Computed values

substitutional Ni on the Si sublattice at the Σ5 (310)/[001] STGB in fluorite CoSi2, substituting for Si 0.2 Å from the boundary plane, one solute atom per 0.89 nm² / r²SCAN (remark: not checked against measurements) / bulk-to-segregation-site energy difference for the solute, substitutional in bulk CoSi2 as reference (negative = exothermic segregation): -1.07 eV